Calculations on AlCu$_3$ [Pmmn, orthorhombic] (top surface (111), transport along [10$\bar{1}$], monocrystalline, completely diffuse boundary scattering, cell chosen with a < b) with r²SCAN + a Boltzmann size-effect model (remark: not checked against measurements; its bulk resistivity comes from a calculation that missed its lab check) yield a 295 K resistivity of a 5 nm-thick film of 10.7 μΩ·cm, a 295 K resistivity of a 10 nm-thick film of 7.73 μΩ·cm and a 295 K resistivity of a 20 nm-thick film of 6.09 μΩ·cm. Calculations on rock-salt SnAs [Fm-3m] ((110) top surface, current in that plane and perpendicular to [1-10], single crystal with fully diffuse surfaces) with r²SCAN + a Boltzmann size-effect model (remark: not checked against measurements; its bulk resistivity comes from a calculation that missed its lab check; the phonons aren't converged) yield a 295 K resistivity of a 5 nm-thick film of 15.1 μΩ·cm, a 295 K resistivity of a 10 nm-thick film of 12.3 μΩ·cm and a 295 K resistivity of a 20 nm-thick film of 10.8 μΩ·cm. Calculations on CrB-type TaB ((011)-oriented single crystal, current in the (011) plane at 90° to [100], completely diffuse boundary scattering at the surfaces) with r²SCAN + a Boltzmann size-effect model (remark: not checked against measurements; its bulk resistivity comes from a calculation that missed its lab check) yield a 295 K resistivity of a 5 nm-thick film of 20.5 μΩ·cm, a 295 K resistivity of a 10 nm-thick film of 14.6 μΩ·cm and a 295 K resistivity of a 20 nm-thick film of 11.3 μΩ·cm. Calculations on Al$_3$Ni$_5$ [Cmmm, orthorhombic] (top surface (110), transport along [001], monocrystalline, completely diffuse boundary scattering, cell chosen with a < b) with r²SCAN + a Boltzmann size-effect model (remark: not checked against measurements; its bulk resistivity comes from a calculation that missed its lab check) yield a 295 K resistivity of a 5 nm-thick film of 21.2 μΩ·cm, a 295 K resistivity of a 10 nm-thick film of 16.2 μΩ·cm and a 295 K resistivity of a 20 nm-thick film of 13.5 μΩ·cm. With r²SCAN + SOC + a Boltzmann size-effect model, we obtain for L10 CdPd (orientation-averaged, single crystal, diffuse surface scattering (p = 0)) (remark: not checked against measurements; its bulk resistivity comes from a calculation that missed its lab check) a 295 K resistivity of a 5 nm-thick film of 14.9 μΩ·cm, a 295 K resistivity of a 10 nm-thick film of 9.72 μΩ·cm, a 295 K resistivity of a 20 nm-thick film of 6.82 μΩ·cm and a 295 K resistivity of a 50 nm-thick film of 4.90 μΩ·cm. Calculations on GaNi$_2$Sc [Fm$\bar{3}$m, cubic] ((111)-oriented single crystal, current in the (111) plane at 90° to [10$\bar{1}$], completely diffuse boundary scattering at the surfaces) with r²SCAN + a Boltzmann size-effect model (remark: not checked against measurements; its bulk resistivity comes from a calculation that missed its lab check) yield a 295 K resistivity of a 5 nm-thick film of 34.2 μΩ·cm, a 295 K resistivity of a 10 nm-thick film of 27.5 μΩ·cm and a 295 K resistivity of a 20 nm-thick film of 24.3 μΩ·cm. Calculations on D023 Al3Zr [I4/mmm] (averaged over orientations, single crystal with fully diffuse surfaces, D023 structure) with r²SCAN + SOC + a Boltzmann size-effect model (remark: not checked against measurements; its bulk resistivity comes from a calculation that missed its lab check) yield a 295 K resistivity of a 5 nm-thick film of 30.4 μΩ·cm, a 295 K resistivity of a 10 nm-thick film of 21.3 μΩ·cm, a 295 K resistivity of a 20 nm-thick film of 16.2 μΩ·cm and a 295 K resistivity of a 50 nm-thick film of 13.0 μΩ·cm. Calculations on L12 Zn$_3$Nb ((110)-oriented single crystal, current in the (110) plane at 90° to [001], completely diffuse boundary scattering at the surfaces) with r²SCAN + a Boltzmann size-effect model (remark: not checked against measurements; its bulk resistivity comes from a calculation that missed its lab check) yield a 295 K resistivity of a 5 nm-thick film of 23.3 μΩ·cm, a 295 K resistivity of a 10 nm-thick film of 17.7 μΩ·cm and a 295 K resistivity of a 20 nm-thick film of 14.6 μΩ·cm.